Calculated properties

| crystal | space group | system | method | remark | result |
|---|---|---|---|---|---|
| Si–F cleavage reaction of Si(OH)₃-F with OH⁻ in water | - | microsolvated by 4 extra waters, 1 mol/L etchant, associative route | ωB97M-V/SMD//B3LYP-D4 | this method missed its lab check | G_rel of the reactant complex (RC) at 25 °C, with the infinitely separated reactants set to zero -23.5 kJ mol⁻¹; ΔG_TS1 vs. isolated reactants (Si–O bond making plus 2 H transfers, T = 25 °C) 22.4 kJ mol⁻¹; ΔG(separated reactants → intermediate adduct) at 25 °C -22.9 kJ mol⁻¹; free energy of the second transition state (Si–F bond breaking) relative to the isolated reactants at 25 °C -9.3 kJ mol⁻¹; product-complex free energy at 25 °C, referenced to the free reactants -38.7 kJ mol⁻¹ |
| HfO2 | Pca21 | Al on Hf's site next to Al on Hf's site, charge -1, spin 1/2, about C1 symmetry | HSE06 | this charge is never the stable one; the electron may be partly the host's own | total aluminum spin population -0.01 electrons; total hafnium spin population -0.01 electrons; total oxygen spin population 1.02 electrons |
| α-AlF₃ (011̄2) surface with one additional AlF₃ unit on it | - | reaction Al* + 3 F* + 2 CF3COOH(g) → AlF(CF3COO)2(g) + 2 HF(g) at the added Al atom (originally bonded to 5 F), 1.92 nm² supercell | ωB97M-V//r2SCAN+rVV10 | r2SCAN+rVV10 missed its lab check on which materials etch | overall reaction energy per removed atom 3.26 eV |
| w-aluminium nitride | - | C_N-C_N complex, charge -1, spin 1/2, about Cs symmetry, nucleus: Al with 3 N at 1.90 to 1.91 Å and 1 C at 1.91 Å, 3.63 Å from the atom with the most spin, mean of 2 alike | HSE06 | the isotropic part lacks core polarization | ²⁷Al isotropic hyperfine coupling constant -16.4 MHz; b(²⁷Al) = (A∥ − A_iso)/2 0.66 MHz |
| Si–Si bond cleavage by water in the Si cluster model SiH₂(SiH₃)-SiH₃ in the aqueous phase | - | no added explicit waters, c(etchant) = 1 mol dm⁻³, adduct-free direct pathway | B3LYP-D4/C-PCM | this method missed its lab check | rise in G at 25 °C evaluated between the same two points as the ωB97M-V barrier 190.3 kJ mol⁻¹ |
| In-Ga-Zn oxide (amorphous, 3:1:1 metal atomic ratio) | - | In atom (bonded to 5 O and 2 H; to 6 O without the defect; 1.94 Å from the defect) at an O vacancy holding two H (charge 0; as two H on metals; the missing O was bonded to 3 In and 1 Zn; nearest metals In at 2.1 Å, In at 2.1 Å, Zn at 2.3 Å, In at 2.5 Å and Zn at 2.9 Å) | LAK on r2SCAN geometries | such values missed their lab check, which had only other elements; a learned potential made the glass | C_Q (e²qQ/h) of ¹¹⁵In -106 MHz |
| OH-terminated α-quartz SiO₂(0001) (9.7 geminal silanols/nm²) | - | etch step (*O)2Si(OH)2 + HF(g) + NH3(g) → (*O)2SiF(OH) + H2O(g) + NH3(g) (HF replacing OH, with NH3 as the proton's relay), 1.44 nm² supercell | rev-vdW-DF2//r2SCAN+rVV10 | not checked against measurements; a proton is already shared or passed in the adsorbed state | co-adsorption energy of both molecules before reaction (negative if bound) -1.35 eV |
| amorphous In-Ga mixed oxide with a molar In-to-Ga ratio of 1:1 | - | Ga atom (bonded to 5 O; 3.71 Å from the defect) at an O vacancy (charge +2; the missing O was bonded to 1 In and 2 Ga; nearest metals Ga at 1.9 Å, Ga at 2.1 Å, In at 2.4 Å, In at 3.4 Å and In at 3.6 Å) | HSE06 on r2SCAN geometries | such values missed their lab check; a learned potential made the glass | gallium-71 quadrupolar coupling C_Q -16.8 MHz |
| rutile TiO2 | P42/mnm | Ru on Ti's site, charge 0, spin 1, about D2h symmetry, nucleus: O with 3 Ti at 1.91 to 1.99 Å, 5.39 Å from the atom with the most spin, mean of 4 alike | HSE06 | - | smallest-magnitude principal value of the ¹⁷O hyperfine tensor -0.04 MHz; oxygen-17 hyperfine interaction tensor eigenvalue with the middle absolute value 0.05 MHz; ¹⁷O A-tensor eigenvalue of largest magnitude -0.69 MHz; core correction A1c to the ¹⁷O Fermi-contact hyperfine coupling 0.19 MHz |
| TiSi | Pnma | Mn on Ti's site | PBEsol on r2SCAN geometries | not checked against measurements | heat of solution of manganese (references: bulk Mn and bulk Ti) 1.87 eV |
| the reaction HI* → H* + I* on Si-terminated NiSi2(111) precovered with 6.9 I per nm² | - | 1.15 nm² cell | harmonic transition-state theory on r2SCAN+rVV10//rev-vdW-DF2 | the same calculation in rev-vdW-DF2 missed its lab check on clean surfaces' barriers | log10(k_rev/s⁻¹) at 300 °C, per site at unit coverages 0.0 |
| thermal ALD cycle Ni(CH₂CHCH₂)₂ / purge / CH₃OH / purge for Ni on Ni(111) | - | doses: 10 Pa for 2 s then 100 Pa for 10 s, with 5 s purges | a mean-field microkinetic model on rev-vdW-DF2 (worse than guessing on published processes) | this model missed its lab check; may miss an oxide, with no Hubbard U; the model has no sink for the precursor's carbon, so any that stays limits growth; by-products leave only because the model's crowding weakens their binding; unlimited, CVD-like growth from an endless supply of gas, with solid C favoured | net Ni growth per cycle at 300 °C 0.83 atoms/nm²; net Ni growth per cycle at 400 °C 7.0 atoms/nm² |
| a-InGaZnO₄ with 6.9 OH/nm² | - | reaction O-H* + Ta(NMe2)5 → O-Ta(NMe2)4* + HNMe2 (first ligand exchange), 1.16 nm² supercell | rev-vdW-DF2//r2SCAN+rVV10 | not checked against measurements; one patch of a glass that a learned potential made | pre-reaction adsorption energy, negative when bound -1.54 eV |
| bare tetragonal SrTiO3(001), TiO2-ended | - | ordered monolayer of the phosphonic acid C18H39O3P (R-PO(OH)2 → RPO3H* + H*, R = octadecyl, H* on a surface anion), 2.2 molecules per square nanometre, with 2 in the computational cell | rev-vdW-DF2 | this kind of calculation missed its lab check | monolayer height, measured from the uncoated surface's highest atom to the molecules' highest atom with H omitted 12.6 Å |
| bare wurtzite ZnO(10-10) | - | surface Zn atom (bonded to 3 O, and to Cl of the adsorbate; 0.1 Å above the adsorbate-free surface's top heavy atom; one of 3 alike) beside the adsorbed product of the step TiCl3* → TiCl2* + Cl* (earlier: TiCl4 dissociates at its bond to Cl), coverage 0.75 per nm² | PBEsol ΔSCF on r2SCAN+rVV10 geometries | its lab check passed, but had no case like this; its calibration, in a metal, may not carry over; the product may have lower forms | BE(Zn 2p3/2) relative to E_vac of the surface prior to adsorption (single-line experimental calibration) 1026.61 eV |
| In-Ga-Zn oxide (amorphous, 1:1:2 metal atomic ratio) | - | Zn atom (neighbours O at 1.87, 1.91 and 1.96 Å; nearest metal Ga at 3.02 Å; 2.51 Å from the defect) at an O vacancy with one H 2.2 Å away (charge 0; as H on metal; the missing O was bonded to 2 Ga and 1 Zn; the metals nearest to the vacant site are Ga at 1.9 Å, Zn at 2.5 Å, Ga at 2.7 Å, Zn at 3.1 Å and Zn at 3.2 Å) | LAK on r2SCAN geometries | not checked against measurements; a learned potential made the glass; the isotropic part lacks core polarization; this form is never the stable one in HSE06 | zinc-67 isotropic hyperfine constant 13.9 MHz; smallest-magnitude principal value of the ⁶⁷Zn hyperfine tensor 10.0 MHz; principal value of A(⁶⁷Zn) with the second-largest magnitude 11.9 MHz; ⁶⁷Zn hyperfine principal value (largest in magnitude) 19.7 MHz |
| a Si vacancy with added 2 H near the interface of HfO2 on Si(001) | - | 3.1 Å into the Si from interface 1, the upper (001) face of Si against HfO2 | r2SCAN | one site in one model; includes a wider rearrangement of the stack; its rebonding leaves an atom further out short of a bond; not checked against measurements | passivation energy E_pass vs. molecular H₂ (EF = Ev + Eg/2 of Si, exothermic if negative) -1.26 eV |
| a-Al₂O₃ on a-In₃GaZn₂O₈ | - | O atom (bonded to 2 Al at 1.75 to 1.91 Å and 1 In at 2.21 Å; 2.5 Å from the defect's centre; 0.9 Å into the amorphous Al2O3 from the interface) at an O vacancy (charge 0; 0.1 Å into the amorphous In3GaZn2O8 from the interface) in a stack | PBEsol ΔSCF on HSE06 geometries | atoms' shifts narrowly missed their lab check; one small model of the interface; not converged with the cell's size | ΔEB(O 1s) referenced to the average line position inside the a-Al₂O₃ layer without the defect -0.52 eV; initial-state term of the O 1s XPS chemical shift, measured from the mean peak position within the amorphous Al₂O₃ layer of the model without the defect 0.32 eV; O 1s binding energy shift arising from final-state effects, relative to the average line inside the amorphous Al₂O₃ in the absence of the defect -0.84 eV |
| wet chemical oxidation of the Ge-Si bond in SiGe (cluster model GeH(GeH₃)(SiH₃)-SiH₃) by aqueous H₂O₂ | - | 3 additional explicit water molecules, 1 M etchant, stepwise oxidation, alternative to the lowest pathway found | ωB97M-V/C-PCM//B3LYP-D4 | this method missed its lab check; ωB97M-V's barriers for Ge and SiGe are far above those from measured etch rates | Gibbs free energy of activation ΔG‡ at 25 °C for the greatest climb from the reactants or any previously reached minimum 148.5 kJ mol⁻¹ |
| [Mg(C₆H₅O₂)(H₂O)₄]⁺(aq) | - | octahedral, singlet, ligand bound by 1 phenolic O and 1 phenolic OH, protonated at coordinated phenolic O; ligand, in any protonation state: catecholate | B3LYP-D4/C-PCM with no outer waters | - | distance from the most positive H to its bonded O atom 0.970 Å; zero-point vibrational energy (ZPVE) 511.9 kJ mol⁻¹; coordination number of Mg 6 |
| hafnon (hafnium(IV) silicate) | - | Si_Hf-Si_Hf complex, charge +3, spin 3/2, about C1 symmetry, nucleus: Si with 4 O at 1.60 to 1.71 Å, part of the defect, 7.06 Å from the atom with the most spin | HSE06 | - | N↑ − N↓ in the atom's Voronoi cell 0.000 electrons |
| vacant Ga site near the interface of pseudomorphic Al₀.₂₅Ga₀.₇₅N on GaN(0001) | - | GaN side of interface 1, the Ga-face (0001) of GaN facing Al₀.₂₅Ga₀.₇₅N, 6.2 Å in, 4 N neighbours | r2SCAN | one site in one model; shallow levels aren't counted; the defect moves or rebonds away from this site | thermodynamically stable charge state for EF at the GaN valence band maximum 3 e; lowest-energy charge state with the Fermi level at the GaN CBM -3 e |
| silver (111) surface, bare before adsorption, with 20.8 × 10¹⁴ O atoms/cm² adsorbed | - | 0.86 nm² supercell | rev-vdW-DF2//r2SCAN+rVV10 | a rebuilt layer, which a real surface needn't reach; r2SCAN+rVV10 missed its lab check on level shifts; the slab may be too thin | work function 5.29 eV; change in surface work function compared with the surface before modification 0.55 eV |
| a single In adatom on W(100) | - | - | transition-state theory on PBEsol with r2SCAN+rVV10's prefactor | the same calculation in r2SCAN+rVV10 missed its lab check on barriers | jump rate per path in the next-easiest direction after the easiest at 25 °C 7.1e-08 s⁻¹; jump rate per path in the next-easiest direction after the easiest at 100 °C 0.00066 s⁻¹; jump rate per path in the next-easiest direction after the easiest at 250 °C 22 s⁻¹; jump rate per path in the next-easiest direction after the easiest at 400 °C 7000 s⁻¹ |